Computed values

r2SCAN run on InGaZnO4 quenched into the amorphous state at 3 K ps⁻¹, O atom (bonded to 1 In, 1 Ga and 2 Zn; 3.79 Å from the defect) at an O vacancy (charge +2; the missing O was bonded to 1 In, 1 Ga and 2 Zn; nearest metals Zn at 2.1 Å, Zn at 2.3 Å, In at 2.5 Å, Zn at 3.0 Å and Ga at 3.1 Å) (remark: not checked against measurements; a learned potential made the glass; includes a lasting rearrangement of the glass; without the cell's charged background, about 0.2 eV higher per unit of positive charge; with the core hole its sign may differ) finished: initial-state O 1s binding-energy shift (relative to its element's mean in the defect-free film) = 0.11 eV, initial-state O 1s binding-energy shift (relative to the same atom without the defect) = -0.35 eV